First-principles data

ZrMoN₂ (P6̄m2, hexagonal) by MACE-MPA-0 (machine-learned potential) (remark: doubtful: it relaxed to a cell whose proportions differ from the given one's by over 8%) → bulk modulus B 222 GPa
ordered W₀.₂₅Mo₀.₇₅Te₂ (Pmm2, orthorhombic), -0.8% biaxial strain in the (010) plane by rev-vdW-DF2 → calculated VBM–CBM gap 0.7 eV
ordered Sn₀.₇₅Si₀.₂₅O₂ (C2/m, monoclinic) by PBEsol → volume per atom 11 Å^3/atom
CaH₁₂O₆Br₂ (P321, trigonal) by SevenNet-l3i5 (machine-learned potential) → formation energy -1.2 eV per atom; vs experiment: formation enthalpy -599 kcal/mol (298 K)
TaMoS₂Te₂ (P3m1, trigonal), at 3 GPa by PBE+D3(BJ) → volume per atom 20 Å^3/atom
HfTi3C2N2 (Pmm2), +3% uniaxial strain along [010] by PBE → electronic DOS in a window of about ±0.2 eV centered on the Fermi energy 0.294 states/eV per atom
Nb2Ge (P-3m1) by PBEsol → direction-averaged ρλ 10.88 10⁻¹⁶ Ω m², ρλ perpendicular to the c-axis 10.98 10⁻¹⁶ Ω m², c-axis resistivity–mean free path product 10.68 10⁻¹⁶ Ω m², ν_H 0.382, longitudinal acoustic velocity (polycrystalline average) 5.170 km/s, transverse sound velocity v_t of the polycrystalline aggregate 2.262 km/s
AuNiSe₂ (Amm2, orthorhombic), at 4.5 GPa by PBE → electronic DOS in a window of about ±0.4 eV centered on the Fermi energy 0.750 states/eV per atom
NaHSeO4 (P21/c) by PBE → m_e* 0.67 m₀
Al2AsSb (P-4m2) by PBE → c13 41.36 GPa, c33 88.04 GPa, c44 42.08 GPa
Pd₆GeSi₂ (P6̄2m, hexagonal) by MACE-MPA-0 (machine-learned potential) (remark: without LO-TO splitting) → highest-frequency Γ mode without LO–TO splitting 341 cm^-1
rutile hafnium oxide by PBEsol → m_e* 0.72 m₀